Relaxed structures from a DFT study of the aqueous cleavage of the Si-O bond of SiF3-OSi(OH)3 (a cluster model of SiO2) by H3PO4; 2 further explicit waters

They can include metastable forms and fragments. Learned potentials proposed many of the starting structures.

The reactants' complex (3 F, 10 H, 10 O, 1 P and 2 Si atoms, singlet), relaxed in B3LYP-D4 in a continuum of water:
26
pbc="F F F"
O -0.247 -0.387 -3.672
Si 0.021 -0.107 -2.094
O 1.586 0.235 -1.869
O -0.472 -1.439 -1.295
O -0.905 1.15 -1.571
Si -1.357 2.455 -0.813
F -2.008 3.476 -1.843
F -2.482 2.18 0.266
F -0.175 3.251 -0.123
O 1.366 -1.04 2.19
P 1.26 0.454 1.752
O 1.622 1.303 3.036
O -0.25 0.759 1.443
O 2.164 0.862 0.648
O -1.969 -1.142 0.94
O 1.336 -2.772 0.32
H 0.173 0.179 -4.337
H 1.872 0.478 -0.945
H -1.116 -1.354 -0.547
H 1.379 -1.743 1.431
H 1.034 1.182 3.803
H -0.892 -0.012 1.361
H -2.014 -1.925 1.512
H -2.879 -0.806 0.876
H 0.748 -2.378 -0.365
H 2.205 -2.859 -0.103

The products' complex (3 F, 10 H, 10 O, 1 P and 2 Si atoms, singlet), relaxed in B3LYP-D4 in a continuum of water:
26
pbc="F F F"
O 0.952 1.284 -2.409
Si 1.218 2.094 -1.033
O 1.901 3.543 -1.293
O 2.282 1.213 -0.134
O -0.246 2.208 -0.281
Si -1.148 -1.374 2.242
F -2.272 -2.514 2.529
F -0.92 -1.162 3.897
F -1.654 0.165 2.099
O -2.629 -1.919 -1.574
P -1.508 -1.041 -0.894
O -0.206 -1.067 -1.648
O -2.124 0.404 -0.856
O -1.4 -1.635 0.505
O 1.816 -1.414 -0.109
O 0.462 -1.783 2.032
H 0.502 0.409 -2.317
H 1.379 4.268 -1.668
H 2.657 1.574 0.685
H -2.773 -1.745 -2.521
H -0.32 2.591 0.608
H 1.06 -1.397 -0.801
H 2.123 -0.459 -0.064
H 1.333 -1.599 0.778
H 0.991 -1.775 2.845
H -1.476 1.129 -0.619

An intermediate (3 F, 10 H, 10 O, 1 P and 2 Si atoms, singlet), relaxed in B3LYP-D4 in a continuum of water:
26
pbc="F F F"
O 2.657 0.589 -2.864
Si 1.406 0.581 -1.825
O 0.699 2.054 -1.927
O 0.249 -0.523 -2.212
O 1.888 0.198 -0.337
Si 1.572 0.102 1.27
F 1.512 1.46 2.16
F 3.182 -0.108 1.665
F 1.225 -1.357 1.922
O -1.259 -1.545 -0.311
P -1.505 -0.409 0.74
O -2.114 -1.098 1.976
O -2.583 0.584 0.267
O -0.21 0.347 0.997
O -0.834 -3.013 3.025
O -1.881 2.566 -1.094
H 3.287 -0.148 -2.87
H 1.243 2.857 -1.94
H -0.169 -0.499 -3.088
H -0.712 -1.253 -1.101
H -1.611 -1.907 2.389
H -2.276 1.419 -0.295
H -1.036 -3.876 2.628
H 0.083 -2.816 2.763
H -1.86 3.365 -0.543
H -0.952 2.43 -1.397

An intermediate (3 F, 10 H, 10 O, 1 P and 2 Si atoms, singlet), relaxed in B3LYP-D4 in a continuum of water:
26
pbc="F F F"
O -0.729 -3.391 -0.124
Si -0.058 -1.988 0.334
O 1.554 -2.089 0.272
O -0.673 -1.579 1.792
O -0.558 -0.683 -0.596
Si 0.066 -0.11 -2.254
F 0.536 0.326 -3.778
F 0.441 -1.663 -2.535
F -1.422 0.483 -2.482
O 2.379 0.409 0.66
P 1.741 1.442 -0.186
O 1.192 0.877 -1.545
O 0.585 2.243 0.481
O 2.809 2.516 -0.62
O -0.872 1.141 2.293
O -2.52 0.537 0.222
H -0.395 -3.85 -0.911
H 2.027 -1.23 0.437
H -0.656 -2.211 2.527
H -1.454 -0.128 -0.245
H -2.19 0.978 1.039
H 0.046 1.791 1.222
H 2.485 3.256 -1.165
H -0.845 1.501 3.193
H -2.767 1.249 -0.391
H -0.72 0.171 2.359

An intermediate (3 F, 10 H, 10 O, 1 P and 2 Si atoms, singlet), relaxed in B3LYP-D4 in a continuum of water:
26
pbc="F F F"
O 0.201 2.882 1.976
Si 0.211 1.929 0.652
O 1.691 2.095 -0.039
O -1.009 2.353 -0.388
O 0.002 0.374 0.848
Si -0.504 -1.07 1.593
F 0.108 -0.63 3.09
F -0.8 -2.631 2.127
F -2.049 -0.543 1.943
O -2.197 0.257 -1.366
P -1.34 -1.035 -1.411
O -2.269 -1.956 -2.275
O -0.044 -0.795 -2.227
O -1.075 -1.674 -0.069
O 2.19 -0.435 -1.005
O 1.237 -1.748 1.126
H -0.628 3.017 2.459
H 2.061 2.966 -0.248
H -1.113 3.253 -0.732
H -1.764 1.11 -1.035
H 2.245 0.518 -0.757
H 3.008 -0.661 -1.477
H -1.981 -2.881 -2.374
H 1.678 -1.311 0.345
H 1.288 -2.71 0.997
H 0.855 -0.674 -1.753

An intermediate (3 F, 10 H, 10 O, 1 P and 2 Si atoms, singlet), relaxed in B3LYP-D4 in a continuum of water:
26
pbc="F F F"
O -1.912 -1.154 1.897
Si -1.845 0.458 1.861
O -2.444 1.222 3.158
O -2.722 0.961 0.577
O -0.222 0.857 1.699
Si 1.267 -0.11 0.663
F 2.258 0.325 1.926
F 0.742 -1.466 1.515
F 1.508 1.423 -0.032
O -2.123 -0.124 -1.812
P -0.563 0.035 -1.86
O -0.036 -0.706 -3.044
O -0.304 1.596 -1.942
O 0.008 -0.456 -0.516
O 2.175 -1.844 -2.535
O 2.472 -0.918 -0.254
H -1.055 -1.617 1.802
H -2.076 1.064 4.041
H -2.998 1.89 0.508
H -2.518 0.284 -0.994
H 0.084 1.699 2.079
H 1.284 -1.407 -2.834
H 2.879 -1.524 -3.127
H 2.362 -1.462 -1.555
H 3.372 -0.903 0.103
H 0.41 1.877 -1.324

An intermediate (3 F, 10 H, 10 O, 1 P and 2 Si atoms, singlet), relaxed in B3LYP-D4 in a continuum of water:
26
pbc="F F F"
O -0.362 -2.762 1.769
Si -1.103 -1.406 1.281
O -1.818 -1.719 -0.162
O -2.118 -0.895 2.435
O 0.04 -0.258 0.898
Si -0.143 1.635 0.604
F 0.305 1.894 2.194
F -1.754 1.439 1.049
F -0.318 3.255 0.268
O 1.425 0.407 -2.128
P -0.115 0.458 -2.274
O -0.728 -0.96 -2.414
O -0.488 1.094 -3.655
O -0.709 1.214 -1.103
O 2.425 -1.043 0.997
O 1.521 1.551 0.063
H -0.015 -2.833 2.672
H -2.583 -2.314 -0.224
H -2.426 0.024 2.345
H 1.673 0.897 -1.223
H -1.165 -1.321 -1.58
H 2.583 -1.804 0.415
H 1.035 -0.59 0.928
H 1.994 2.393 0.124
H 2.903 -0.302 0.587
H -0.058 1.943 -3.867
